| Crystal | Symmetry | System | Functional | Remark | Surface energy [J/m2] |
|---|---|---|---|---|---|
| Mg2Zn3Te5 | #119 | (100) facet, 8.8 Å slab | r2SCAN | - | 0.33 |
| IrRhZn4Si2 | #187 | (11-20) facet, 10.1 Å slab | PET-MAD-S 1.6 (machine-learned potential) | doubtful: the cell's symmetry or starting geometry may have kept it from a lower structure | 1.50 |
| ZrPd2Al5 | #139 | (100) facet, 4.1 Å slab | PBEsol | - | 1.76 |
| Y3Sb2Se | #164 | (11-20) facet, 4.2 Å slab | r2SCAN+D3(BJ)-ATM | doubtful: it includes the strain energy of another functional's geometry | 1.04 |
| Zr4CuC2N | R-3m | (11-20) surface, 6.6 Å film | LDA | doubtful: it includes the strain energy of another functional's geometry | 2.72 |
| TaAl | #194 | (11-20) facet, 8.7 Å slab | PET-MAD-S 1.6 (machine-learned potential) | - | 2.18 |
| Hf2Nb2CN3 | #10 | (110) facet, 10.7 Å slab | r2SCAN | - | 2.15 |
| Zn5S2SeTe2 | #160 | (11-20) facet, 8.1 Å slab | HSE06 | - | 0.21 |
| Sr2La2O5 | #64 | (001) facet, 13.6 Å slab | MACE-MPA-0 (machine-learned potential) | - | 1.18 |
| Sr2MgRhO6 | I4/m | (100) surface, 5.5 Å film | r2SCAN | not the ground state | 1.30 |
| Ba8Pt3Pd2 | #12 | (110) facet, 7.6 Å slab | r2SCAN | - | 0.45 |
| B19 MoRh | Pmma | (001) surface, 9.6 Å film | HSE06 | doubtful: it includes the strain energy of another functional's geometry | 2.41 |
| MgGa3 | Pm-3m | (111) surface, 4.8 Å film | r2SCAN+SOC | - | 0.55 |
| Ag4SbSe4 | #12 | (110) facet, 11.0 Å slab | LDA | doubtful: it includes the strain energy of another functional's geometry | 0.33 |
| CaMgPd | #62 | (001) facet, 12.6 Å slab | r2SCAN | - | 0.91 |
| V5Pt4Ni | #123 | (101) facet, 7.9 Å slab | PET-OMat-S (machine-learned potential) | - | 2.45 |
| CaGa2Al2 | #129 | (100) facet, 4.3 Å slab | HSE06 | doubtful: it includes the strain energy of another functional's geometry | 0.84 |
| Rh3Cu | #187 | (11-20) facet, 5.3 Å slab | r2SCAN | - | 2.46 |
| UIr2Ge2 | #129 | (100) facet, 6.2 Å slab | PET-OMat-S (machine-learned potential) | not the ground state | 1.35 |
| BaSrW2O8 | I-4m2 | (100) surface, 11.8 Å film | r2SCAN+rVV10 | doubtful: it includes the strain energy of another functional's geometry | 0.42 |
| YAgSe2 | #164 | (11-20) facet, 4.0 Å slab | mBEEF | doubtful: it includes the strain energy of another functional's geometry | 0.31 |
| D1a MoNi4 | - | (101) facet, 8.9 Å slab | PET-OMat-S (machine-learned potential) | - | 2.76 |
| SrCu2SiS4 | I-42m | (100) surface, 12.3 Å film | r2SCAN | - | 0.41 |
| Pb5SSe2Te2 | #71 | (001) facet, 11.0 Å slab | PET-OMat-S (machine-learned potential) | - | 0.48 |
| BaNi2SnSb | #129 | (100) facet, 6.8 Å slab | PBEsol | - | 0.89 |
| NiPS | P21/c | (110) surface, 7.7 Å film | r2SCAN | - | 0.87 |
| Pb7S5Se2 | #2 | (010) facet, 8.5 Å slab | r2SCAN | - | 0.42 |
| Au2Ag3 | #12 | (001) facet, 9.1 Å slab | r2SCAN+SOC | doubtful: it includes the strain energy of another functional's geometry | 1.14 |
| BeZn3Se4 | #160 | (11-20) facet, 9.7 Å slab | PET-OMat-S (machine-learned potential) | - | 0.28 |
| InGa2AlP4 | #156 | (11-20) facet, 5.9 Å slab | PBEsol | - | 0.78 |
| Hf6MnZn5 | #71 | (001) facet, 6.8 Å slab | SevenNet-l3i5 (machine-learned potential) | - | 1.09 |
| InGa4P4As | #160 | (11-20) facet, 7.9 Å slab | SG4 | doubtful: it includes the strain energy of another functional's geometry | 0.70 |